First-principles data

A (210)-oriented surface of Cs2HgCdBr6 (space group Fm-3m) was studied in r²SCAN, where its IP equals 6.45 eV.
Within r²SCAN, a (010)-oriented surface of CdZn2Ge3As2P4 (space group Fdd2) is found to have an IP of 5.46 eV.
A (001)-oriented surface of GeAsTe (space group Pnna) was studied in r²SCAN, where its IP equals 5.39 eV.
A (001)-oriented surface of KGeNbO5 (space group Pnma) was studied in r²SCAN+rVV10, where its IP equals 6.01 eV.
Within r²SCAN, a (10-14)-oriented surface of LaNdAl2O6 (space group R32) (remark: 4f levels left out) is found to have an IP of 6.49 eV.
Within r²SCAN, a (010)-oriented surface of Cs2SnBr2F2 (space group Pnma) is found to have an IP of 5.70 eV.
The (11-20) surface of NaGa3N3H (space group P3m1) was studied in r²SCAN, where its IP equals 3.79 eV.
Within r²SCAN+rVV10, a (010)-oriented surface of BeI2 (beryllium iodide) (space group Ibam) is found to have an IP of 6.46 eV.
A (01-12)-oriented surface of AuInO2 (space group R-3m) was studied in r²SCAN+rVV10, where its IP equals 5.18 eV.
The (001) surface of WO3 (space group P21/c) was studied in r²SCAN+U, where its IP equals 8.08 eV.
A (110)-oriented surface of Cs2TlSb3As4 (space group P2_12_12_1) was studied in r²SCAN+rVV10, where its IP equals 3.56 eV.
Within r²SCAN, the (010) surface of MgNb2O4 (space group Pnnm) is found to have an IP of 2.56 eV.
Within r²SCAN, a (001)-oriented surface of ScSbS3 (space group Pnma) is found to have an IP of 6.04 eV.
A (0001)-oriented surface of Al4Si4C7 (space group R-3m) was studied in r²SCAN, where its IP equals 3.45 eV.
A (001)-oriented surface of K2Si4O9 (potassium tetrasilicate) (space group C2/m) was studied in r²SCAN, where its IP equals 5.19 eV.
A (100)-oriented surface of SbAsTe3 (space group C2/m) was studied in r²SCAN+rVV10, where its IP equals 5.02 eV.
Within r²SCAN+D4, a (0001)-oriented surface of MoO2 (molybdenum dioxide) (space group P6_3/mmc) is found to have an IP of 6.63 eV.
A (010)-oriented surface of TiP2O7 (titanium pyrophosphate) (space group Pc) was studied in r²SCAN+rVV10, where its IP equals 9.22 eV.
A (010)-oriented surface of YTaOsPtSb2 (space group Pmn2_1) was studied in r²SCAN, where its IP equals 3.46 eV.
A (11-20)-oriented surface of BeO (beryllium oxide) (space group P6_3mc) was studied in r²SCAN, where its IP equals 7.56 eV.
Within r²SCAN+rVV10, a (010)-oriented surface of CsDyCdTe3 (space group Cmcm) (remark: 4f levels left out) is found to have an IP of 2.86 eV.
Within r²SCAN, a (331)-oriented surface of Ra2PbTiO6 (space group Fm-3m) is found to have an IP of 4.69 eV.
A (010)-oriented surface of Ac2Ge2O7 (space group P-1) was studied in r²SCAN, where its IP equals 6.69 eV.
A (110)-oriented surface of SnSi2O6 (space group C2/c) was studied in r²SCAN, where its IP equals 7.58 eV.